Computed values

an extra In atom in amorphous LaAlO3, charge +3, mean over cells; PBEsol on r²SCAN geometries (remark: not checked against measurements; a learned potential made the glass; a lower path may be missing); migration barrier over 10 Å from the lowest-energy site 3.02 eV
additional ruthenium atom in the amorphous Nb2O5 matrix, +3 charge state, average over supercells; HSE06 on r²SCAN geometries (remark: not checked against measurements; a learned potential made the glass; a lower path may be missing); migration barrier over 10 Å from the lowest-energy site 2.02 eV
an extra Ni atom in amorphous SiOCN with 11% H, charge 0, mean over cells; HSE06 on r²SCAN geometries (remark: not checked against measurements; the glass is a bond-switching model; a lower path may be missing); migration barrier over 10 Å from the lowest-energy site 2.48 eV
an extra Mo atom in amorphous Hf2Si2O5N2, charge +2, mean over cells; PBEsol on r²SCAN geometries (remark: not checked against measurements; a learned potential made the glass); migration barrier over 10 Å from the lowest-energy site 3.36 eV
an extra Sc atom in organosilicate glass (SiCOH) with one methyl group to each Si, charge +1, mean over cells; HSE06 on r²SCAN geometries (remark: not checked against measurements; the glass is a bond-switching model; a lower path may be missing; a saddle is unconfirmed; charge or spin leaves the guest in some cells); migration barrier over 10 Å from the lowest-energy site 4.44 eV
an extra Ni atom in amorphous LaAlO3, charge 0, mean over cells; DD-PBE0 on r²SCAN geometries (remark: not checked against measurements; a learned potential made the glass); migration barrier over 10 Å from the lowest-energy site 2.07 eV
additional lithium atom in the amorphous GeSe matrix, +1 charge state, average over supercells; r2SCAN meta-GGA (remark: not checked against measurements; a learned potential made the glass); migration barrier over 10 Å from the lowest-energy site 0.56 eV
an extra Ge atom in amorphous SiO2 with one OH group to six Si, charge 0, mean over cells; DD-PBE0 on r²SCAN geometries (remark: not checked against measurements; the glass is a bond-switching model); migration barrier over 10 Å from the lowest-energy site 3.29 eV